Calculated properties

- tetragonal Zr₂CN (P4/mmm, No. 123): r2SCAN meta-GGA electronic DOS in a window of about ±0.4 eV centered on the Fermi energy 0.247 states/eV per atom
- orthorhombic SnSi₄Ge₃C₂ (Imm2, No. 44): PET-OMAD-S (machine-learned potential) ΔHf 0.26 eV per atom
- rock-salt SrSe(1 1 0) surface, 11.0-Å-thick slab: r2SCAN meta-GGA mean nearest-neighbour distance 3.063 Å, slab thickness d between the centres of the outermost atoms 8.860 Å, shortest interatomic contact 3.012 Å
- tetragonal NbTaC₂(1 1 0) surface (P4/mmm, No. 123), 9.0-Å-thick slab: PET-MAD-S 1.6 (machine-learned potential) surface energy σ 1.45 J/m^2
- ZrTiS4 (P-3m1), As substituting for S (next to 3 Ti), under +1% of biaxial strain in the (0001) plane, 6.25% As: PBE+D3(BJ) lattice parameter a 3.543 Å, unit cell dimension c 11.07 Å, mean distance between the dopant and its 3 nearest neighbours 2.588 Å, volume change per atom -0.974 %
- orthorhombic GaAl₂As₃(1 0 0) surface (Imm2, No. 44), 4.0-Å-thick slab: MACE-MPA-0 (machine-learned potential) surface energy σ 0.60 J/m^2
- orthorhombic Sr₃P₄(0 1 0) surface (Fdd2, No. 43), 4.3-Å-thick slab: HSE06@PBE IP 3.59 eV
- orthorhombic SnSiO₄ (Cmmm, No. 65), N_O defect (4-fold site), 6.25% N doping, +3% biaxial strain in the (010) plane ({110} in the parent tetragonal cell): DFT (PBE) lattice parameter a 6.493 Å, cell length b 6.519 Å, unit cell dimension c 3.067 Å, mean distance between the dopant and its 4 nearest neighbours 2.079 Å, volume change per atom 0.387 %
- tetragonal Ba₂Mg (I4/mcm, No. 140): MACE-MPA-0 (machine-learned potential) bulk elastic modulus 10 GPa
- rhombohedral MnZnO₃ (R32, No. 155), La_Mn defect, substitution level 1/8: DFT (PBEsol) lattice parameter a 5.116 Å, unit cell dimension c 13.22 Å, mean distance between the dopant and its 6 nearest neighbours 2.408 Å, volume change per atom 4.577 %
- NaAg4Br5 (C2/m), (100) surface, 12.0 Å film: DFT (PBE) EA 5.27 eV
- trigonal MgZnTe₂(112̄0) surface (P3m1, No. 156), 6.6-Å-thick slab: DFT (PBEsol) IP 5.61 eV
- tetragonal Na₂CuInP₂ (P4̄m2, No. 115): DFT (PBE) atomic volume 20.3 Å³ per atom
- trigonal Ca₂SbCl (P3m1, No. 156): PET-OMAD-S (machine-learned potential) bulk elastic modulus 30 GPa
- trigonal ZrPI (P3m1, No. 156): PBE+D3(BJ) hole effective mass mh* harmonically averaged over directions 1.063 mₑ, GH 24.40 GPa, Hill Young's modulus EH 58.81 GPa, C11 95.34 GPa, C12 20.95 GPa
- hexagonal TaSSe (P6₃mc, No. 186), V_S⁰ defect, 24 atoms per supercell: rev-vdW-DF2 electronic DOS in a window of about ±0.4 eV centered on the Fermi energy 0.504 states/eV per atom